PBEsol gives rhombohedral Cs2SnBr3I3 (R3m) a hole effective mass (harmonic mean over directions) of 0.654 m_e.
r²SCAN gives trigonal C3Si5 (P3m1) a D(E) averaged from about 0.2 eV below to about 0.2 eV above EF of 0.169 states/eV per atom.